With r²SCAN+D3(BJ), we obtain for monoclinic CuLaO6Y2 [Pm] (remark: doubtful: it includes the strain energy of another functional's geometry) an energy of mixing from La3CuO6 and Y3CuO6 in the P2/m structure of 30.56 meV/atom.

With GGA-PBEsol, we obtain for monoclinic CuLa2O6Y [P2/m] (remark: doubtful: the cell and its end members may not have kept one structure) an energy of mixing from La3CuO6 and Y3CuO6 in the P2/m structure of 35.41 meV/atom.